Simulation summary

Zr2GeO3 (space group P-6m2), on the lattice of Ti2GeO3
functional: PBEsol
mean nearest-neighbour distance: 2.192 Å
⟨d⟩ from the Zr site to its 6 NNs: 2.174 Å

ordered ZrSe1.5Te0.5, freestanding sheet
functional: PBE+D3(BJ)
mean nearest-neighbour distance: 2.717 Å
thickness between the outermost atoms: 9.584 Å
unit cell dimension a: 3.763 Å
⟨d⟩ from the Zr site to its 6 NNs: 2.737 Å

TiZr2MoSi8 (space group Amm2, no. 38), fixed HfZr2TiSi8 cell
functional: r2SCAN
mean nearest-neighbour distance: 2.551 Å
⟨d⟩ from the Mo site to its 10 NNs: 2.708 Å

ordered Mg0.5Zn0.5O (space group P4/mmm, no. 123), uniaxial [110] strain of +3%, laterally clamped
functional: PBEsol
mean nearest-neighbour distance: 2.119 Å
shortest Zn–neighbor distance in the first coordination shell: 2.119 Å
maximum distance from Zn to its first-shell neighbors: 2.188 Å

Sn4Cu3Au (space group P2/m, no. 10), (001)-plane biaxial strain: +1.5%, cell clamped out of plane
functional: PBEsol
mean nearest-neighbour distance: 2.645 Å
shortest Au–neighbor distance in the first coordination shell: 2.598 Å
maximum distance from Au to its first-shell neighbors: 2.837 Å

ordered GeS0.25Se0.5Te0.25 (space group Pm, no. 6), under +1.12% shear between [100] and [010]
functional: rev-vdW-DF2
mean nearest-neighbour distance: 2.557 Å
shortest Se–neighbor distance in the first coordination shell: 2.579 Å
maximum distance from Se to its first-shell neighbors: 2.620 Å

Nb3Zr2CN4 (space group Immm, no. 71), (001)-plane biaxial strain: -3%, cell clamped out of plane
functional: PBE
mean nearest-neighbour distance: 2.172 Å
shortest Zr–neighbor distance in the first coordination shell: 2.173 Å
maximum distance from Zr to its first-shell neighbors: 2.233 Å

GaYScN3 (space group P3m1, no. 156), fixed ScInGaN3 cell
functional: PBEsol
mean nearest-neighbour distance: 2.202 Å
⟨d⟩ from the Y site to its 6 NNs: 2.315 Å

NbW2CN2 (space group Pm, no. 6), fixed Ta2NbCN2 cell
functional: r2SCAN
mean nearest-neighbour distance: 2.068 Å
mean first-shell distance ⟨R⟩ for the W site: 2.120 Å

PtSe2, freestanding sheet, uniaxial strain of -2.4% in the sheet plane, transverse to the shortest primitive vector
functional: PBEsol
mean nearest-neighbour distance: 2.485 Å
thickness between the outermost atoms: 2.630 Å
shortest Pt–neighbor distance in the first coordination shell: 2.485 Å
maximum distance from Pt to its first-shell neighbors: 2.498 Å
in-plane lateral strain: 0.689 %

ordered PbS0.5Se0.5 (space group R-3m, no. 166), (10-10)-plane biaxial strain: +2.4%, cell clamped out of plane
functional: PBE
mean nearest-neighbour distance: 3.061 Å
shortest Se–neighbor distance in the first coordination shell: 3.126 Å
maximum distance from Se to its first-shell neighbors: 3.155 Å

PbSi3C4 (space group R3m, no. 160), fixed GeSi3C4 cell
functional: PBEsol
mean nearest-neighbour distance: 1.816 Å
⟨d⟩ from the Pb site to its 4 NNs: 2.219 Å

ordered Hf0.5Zr0.5S2 (space group P-3m1, no. 164), (0001)-plane biaxial strain: +4.5%, cell clamped out of plane
functional: PBE+D3(BJ)
mean nearest-neighbour distance: 2.584 Å
shortest Zr–neighbor distance in the first coordination shell: 2.590 Å
maximum distance from Zr to its first-shell neighbors: 2.590 Å

ordered Si3.5Ge1.5C2 (space group Imm2, no. 44), (001)-plane biaxial strain: +3%, cell clamped out of plane
functional: PBEsol
mean nearest-neighbour distance: 2.057 Å
shortest Ge–neighbor distance in the first coordination shell: 2.324 Å
maximum distance from Ge to its first-shell neighbors: 2.378 Å

Ba2PSbSe6 (space group Fm-3m, no. 225), fixed Ba2PSbS6 cell
functional: LDA
mean nearest-neighbour distance: 2.547 Å
⟨d⟩ from the Se site to its 2 NNs: 2.414 Å

ordered InAs0.2Sb0.8 (space group R3m, no. 160), fixed Ga5AsSb4 cell
functional: PBEsol
mean nearest-neighbour distance: 2.596 Å
⟨d⟩ from the In site to its 4 NNs: 2.613 Å

Co2TaZr2Si3 (space group Cmc21, no. 36), (001)-plane biaxial strain: +1.6%, cell clamped out of plane
functional: PBEsol
mean nearest-neighbour distance: 2.432 Å
shortest Zr–neighbor distance in the first coordination shell: 2.634 Å
maximum distance from Zr to its first-shell neighbors: 3.395 Å

BiIn (space group Pmmn, no. 59), (001)-plane biaxial strain: -3%, cell clamped out of plane
functional: PBEsol
mean nearest-neighbour distance: 3.008 Å
shortest In–neighbor distance in the first coordination shell: 3.008 Å
maximum distance from In to its first-shell neighbors: 3.370 Å

Al3B4N6P (space group Imm2, no. 44), (100)-plane biaxial strain: +3%, cell clamped out of plane
functional: PBE
mean nearest-neighbour distance: 1.732 Å
shortest B–neighbor distance in the first coordination shell: 1.635 Å
maximum distance from B to its first-shell neighbors: 1.742 Å

NiPtAs (space group P4/nmm, no. 129), fixed RhNiAs cell
functional: PBEsol
mean nearest-neighbour distance: 2.359 Å
⟨d⟩ from the Pt site to its 13 NNs: 2.794 Å

GeBi2Te4 (space group R3m, no. 160), fixed GeIn2Te4 cell
functional: r2SCAN+rVV10
mean nearest-neighbour distance: 2.976 Å
⟨d⟩ from the Bi site to its 6 NNs: 3.105 Å

ordered Sc0.75In0.25N (space group C2/m, no. 12), (001)-plane biaxial strain: +2%, cell clamped out of plane
functional: PBEsol
mean nearest-neighbour distance: 2.234 Å
shortest In–neighbor distance in the first coordination shell: 2.323 Å
maximum distance from In to its first-shell neighbors: 2.359 Å

Cu2PtRh (space group P4/mmm, no. 123), fixed RhPtAl2 cell
functional: PBEsol
mean nearest-neighbour distance: 2.609 Å
⟨d⟩ from the Cu site to its 14 NNs: 2.789 Å

Au3Sr2Sb3O8 (space group R32, no. 155), fixed Ba2Au3Sb3O8 cell
functional: PBE
mean nearest-neighbour distance: 2.275 Å
⟨d⟩ from the Sr site to its 8 NNs: 2.790 Å

HfSi2O6 (space group C222), +3.6% shear strain between [100] and [001]
functional: PBEsol
mean nearest-neighbour distance: 1.657 Å
shortest Si–neighbor distance in the first coordination shell: 1.619 Å
maximum distance from Si to its first-shell neighbors: 1.627 Å

Ga2ScYN4 (space group P2/m, no. 10), fixed YScAl2N4 cell
functional: LDA
mean nearest-neighbour distance: 2.136 Å
⟨d⟩ from the Ga site to its 6 NNs: 2.127 Å

Tl2BiAsSnS6 (space group P3, no. 143), fixed K2BiAsSnS6 cell
functional: r2SCAN
mean nearest-neighbour distance: 2.555 Å
⟨d⟩ from the Tl site to its 11 NNs: 3.585 Å

HfWO5 (space group Pc), +1.5% shear strain between [010] and [100]
functional: PBE
mean nearest-neighbour distance: 1.892 Å
shortest W–neighbor distance in the first coordination shell: 1.790 Å
maximum distance from W to its first-shell neighbors: 2.107 Å

V2Se2Te, freestanding sheet
functional: PBEsol
mean nearest-neighbour distance: 2.517 Å
thickness between the outermost atoms: 6.551 Å
unit cell dimension a: 3.428 Å
⟨d⟩ from the V site to its 6 NNs: 2.571 Å

Cu4Co3 (space group R-3m, no. 166), (0001)-plane biaxial strain: +3%, cell clamped out of plane
functional: PBEsol
mean nearest-neighbour distance: 2.534 Å
shortest Co–neighbor distance in the first coordination shell: 2.532 Å
maximum distance from Co to its first-shell neighbors: 2.541 Å

ordered Sn0.75Ge0.25S0.25Se0.5Te0.25, freestanding sheet, fixed Pb3GeSSe2Te cell
functional: PBE
mean nearest-neighbour distance: 2.667 Å
thickness between the outermost atoms: 3.070 Å
⟨d⟩ from the Sn site to its 5 NNs: 3.044 Å

NbBiTe5 (space group Pm, no. 6), fixed TaNbTe5 cell
functional: PBE
mean nearest-neighbour distance: 2.782 Å
⟨d⟩ from the Bi site to its 6 NNs: 3.151 Å